DFT results

With rev-vdW-DF2//r2SCAN+rVV10, we obtain for the reaction Ge2H6 → GeH3* + GeH3* on amorphous HfO₂ film surface with an areal OH density of 6.7/nm² (1.19 nm² cell) (remark: r2SCAN+rVV10 missed its lab check on barriers; a lower path may exist; one patch of a glass that a learned potential made) an E_a from the adsorbed state of 1.04 eV and an E_TS − E(separated reactants) of 0.53 eV.